Calculated properties

- orthorhombic TiRu$_{2}$Ni$_{2}$Al$_{3}$ intermetallic in Amm2: DFT (PBEsol) formation energy -0.7 eV/atom
- rhombohedral Be$_{3}$Nb intermetallic in R$\bar{3}$m, W$_{\mathrm{Nb}}$ (16-fold site), substitution level 1/12: LAK (remark: doubtful: it includes the strain energy of another functional's geometry) substitutional energy -0.1 eV
- orthorhombic FeIr$_{3}$Zn$_{2}$ intermetallic in Cmmm, (010) surface, slab thickness = 12.7 Å: PET-OMat-S (machine-learned potential) surface energy σ 2.1 J m⁻²
- tetragonal TiRh$_{3}$In$_{2}$ intermetallic in P4/mmm, Hf$_{\mathrm{Ti}}$, substitution level 1/4: PBEsol+DMFT largest lasting magnetic moment of any d shell in the paramagnetic regime 0.085 μ_B, maximum instantaneous local moment of a d shell 1.520 μ_B
- ZnCN2 in R-3m: DFT (PBEsol) effective mass of electrons 0.69 m₀
- Ta$_{5}$Mo$_{2}$ intermetallic, (001)-oriented slab, approximately 14 Å thick, {310} in cubic notation: vdW-DF2 mean density of states in a window of roughly ±0.2 eV centred on E$_{F}$ 0.864 states/eV per atom
- orthorhombic Cu$_{3}$AsTe$_{4}$ in Fmm2: r2SCAN meta-GGA lattice parameter along the a axis 8.449 Å, b 8.464 Å, lattice constant c 11.85 Å, mass per unit volume 6.081 g/cc, average distance from each atom to its closest neighbor 2.560 Å, avg. distance from As to its 4 NNs 2.695 Å
- trigonal Al$_{5}$BN$_{3}$As$_{3}$ in P3m1: r2SCAN meta-GGA mean density of states in a window of roughly ±0.4 eV centred on E$_{F}$ 0.073 states/eV per atom
- Pd3Te2 in Ibam: DFT (PBEsol) mean atomic volume 19 Å³/atom
- monoclinic Cd$_{5}$Hg$_{7}$S$_{10}$Se$_{2}$ in Pm: B3LYP (remark: doubtful: it includes the strain energy of another functional's geometry) energy of mixing ΔE$_{mix}$ (reference states: Cd$_{6}$S$_{5}$Se and Hg$_{6}$S$_{5}$Se, both in space group R3m) 0.579 meV atom⁻¹
- cubic Hf$_{2}$Pd intermetallic in Fd$\bar{3}$m, neutral N$_{\mathrm{i}}$, 24 atoms per supercell: r2SCAN meta-GGA largest host-atom relaxation distance 0.050 Å
- orthorhombic Sc$_{2}$Pd$_{2}$Ge$_{3}$ (scandium palladium germanide) in Cmcm: MVS mean density of states in a window of roughly ±0.4 eV centred on E$_{F}$ 0.436 states/eV per atom
- tetragonal double perovskite Sr$_{2}$ZnWO$_{6}$, (100) surface, slab thickness = 5.5 Å: HSE06 hybrid DFT average distance from each atom to its closest neighbor 1.935 Å, film thickness (nucleus to nucleus) 5.122 Å, minimum atomic pair distance r$_{min}$ 1.765 Å
- tetragonal Ba$_{2}$IrAgN (barium iridium silver nitride) in P4/mmm: r²SCAN+SOC mean density of states in a window of roughly ±0.4 eV centred on E$_{F}$ 0.375 states/eV per atom
- rhombohedral BaMoF$_{6}$ (barium molybdenum fluoride) in R$\bar{3}$m, (11$\bar{2}$0) surface, slab thickness = 3.7 Å: HISS EA 3.9 eV
- WTi2C2Si in P63/mmc, Sn substituting for Si, 1 in 8: HSE06 hybrid DFT mean density of states in a window of roughly ±0.4 eV centred on E$_{F}$ 0.359 states/eV per atom
- cubic Y$_{2}$Sc$_{6}$O (yttrium scandium oxide) in Fm$\bar{3}$m, Ti$_{\mathrm{Y}}$, substitution level 1/8: r²SCAN+D3(BJ) mean density of states in a window of roughly ±0.4 eV centred on E$_{F}$ 1.406 states/eV per atom
- Sc2CrF8 in C2/m, (110) surface, 15.3 Å film: r2SCAN meta-GGA magnetic moment 0.4 Bohr magnetons per atom
- La2Cu3MnGe4 in P-4m2, neutral La vacancy, 30-atom cell, from the pure elements: r²SCAN+rVV10 defect formation energy 5.0 eV
- orthorhombic HfCoSi$_{2}$ (hafnium cobalt silicide) in Cmcm, (001) surface, slab thickness = 7.8 Å: HSE06 hybrid DFT (remark: doubtful: it includes the strain energy of another functional's geometry) surface energy σ 1.7 J m⁻²
- CuSn2GaO4 in C2/m, N substituting for O (next to 1 Ga and 3 Sn), 1 in 16: r²SCAN+rVV10 substitutional energy 3.4 eV
- MgLaCuZn in F-43m, neutral Cu-on-Mg antisite, 32-atom cell: rMS-RPBEl mean density of states in a window of roughly ±0.4 eV centred on E$_{F}$ 0.561 states/eV per atom
- tetragonal PdNi$_{2}$Al$_{3}$ intermetallic in P4/mmm, (110) surface, slab thickness = 8.2 Å: DFT (PBEsol) (remark: doubtful) mean density of states in a window of roughly ±0.2 eV centred on E$_{F}$ 0.452 states/eV per atom
- tetragonal La$_{2}$RuAgC (lanthanum ruthenium silver carbide) in P4/mmm: r²SCAN+SOC mean density of states in a window of roughly ±0.4 eV centred on E$_{F}$ 0.495 states/eV per atom
- monoclinic BaCuBiSe$_{3}$ (barium copper bismuth selenide) in P2$_{1}$/m, (010) surface, slab thickness = 4.2 Å: HSE06 hybrid DFT EA 2.7 eV
- hexagonal ZnTe (zinc telluride) in P6$_{3}$mc, (10$\bar{1}$0) surface, slab thickness = 11.1 Å: DFT-LDA calculated minimum direct band gap 1.313 eV; vs lab value: bulk ZnTe (zinc blende, F-43m): band gap 2.25 eV
- Mg9InSn2 in P4/mmm, neutral Sn interstitial, 24-atom cell, from the pure elements: PET-MAD-S 1.6 (machine-learned potential) defect formation energy 2.1 eV
- monoclinic HZn$_{2}$BO$_{4}$ in P2$_{1}$, neutral V$_{\mathrm{B}}$, 32-atom simulation cell, with respect to the elemental phases: DFT-LDA (remark: doubtful: it includes the strain energy of another functional's geometry) defect formation energy 10.3 eV
- tetragonal Ti$_{2}$NbMo$_{5}$ intermetallic in I4/mmm, neutral V$_{\mathrm{Mo}}$ (next to 2 Mo, 2 Nb and 4 Ti), 32-atom simulation cell, with respect to the elemental phases: r²SCAN+D3(BJ)-ATM defect formation energy 2.9 eV
- orthorhombic perovskite KNbO$_{3}$, Si$_{\mathrm{O}}$ (6-fold site), substitution level 1/18: TPSSh calculated E$_{gap}$ (HOMO-LUMO) 1.135 eV, total magnetic moment per cell 2 μ_B
- ilmenite-type NiTiO$_{3}$, Cu$_{\mathrm{Ni}}$, Cu doping level: 25%: WC (remark: not the ground state; doubtful) total magnetic moment per cell 5 μ_B, largest on-site spin moment 1.480 μ_B
- monoclinic W$_{2}$Mo$_{9}$ intermetallic in C2/m: EAM (force field) G$_{H}$ 129.0 GPa, E$_{VRH}$ 335.9 GPa, polycrystalline Poisson's ratio ν (Hill average) 0.302, speed of sound (longitudinal, polycrystalline) 6.202 km s⁻¹, S-wave velocity of the polycrystalline material 3.303 km s⁻¹, Debye temperature from elastic constants 438.6 K